Simulation summary

DFT-LDA predicts that a neutral Ba vacancy in trigonal BaSi2 in P-3m1 (27-atom cell, Ba-rich) (remark: doubtful: it includes the strain energy of another functional's geometry) has a defect formation energy of 2.9 eV. PET-OMAD-S (machine-learned potential) predicts that the point defect S_i[0] in Pb4SnS5 in C2/m, No. 12 (30-atom simulation cell, with respect to the elemental phases) (remark: doubtful: it includes the strain energy of another functional's geometry) has a defect formation energy of 1.2 eV. HSE predicts that the point defect Au_i[0] in Ba6Au2Al in Fmmm, No. 69 (27-atom simulation cell, with respect to the elemental phases) (remark: doubtful: it includes the strain energy of another functional's geometry) has a defect formation energy of -0.9 eV. GGA-PBEsol predicts that a neutral Ni interstitial in Ni2Cu4Al9 in P-3m1 (45-atom cell, from the pure elements) has a defect formation energy of -1.0 eV.